Calculated properties

NH3/Si(100)-(2×1)-Cl (one Cl bonded to each dimer atom) (intact molecule, surface coverage 0.85 nm^-2) was studied in RPBE-D3//r²SCAN+rVV10 (remark: not checked against measurements), where its adsorption energy (negative if bound) equals -0.12 eV.

Within RPBE-D3//r²SCAN+rVV10, CF4 on hydroxylated α-cristobalite SiO2(101) with 4.9 Q3 silanols per nm² (intact molecule, surface coverage 0.61 nm^-2) (remark: the same calculation in r2SCAN+rVV10 missed its lab check) is found to have an adsorption energy (negative if bound) of -0.12 eV.

HNMe2 adsorbed on hydroxylated α-Al2O3(0001), with 15.3 bridging OH per nm² (coverage 0.73 per nm², intact) was studied in ωB97M-V//r²SCAN+rVV10 (remark: not checked against measurements), where its adsorption energy (negative if bound) equals -0.62 eV.

ZrCl4/a-HfO2 with 6.7 surface OH groups per nm² (intact molecule, surface coverage 0.84 nm^-2) was studied in r²SCAN+rVV10 (remark: not checked against measurements; one small patch, and a learned potential made the glass; a bond of the surface opens), where its adsorption energy (negative if bound) equals -2.75 eV.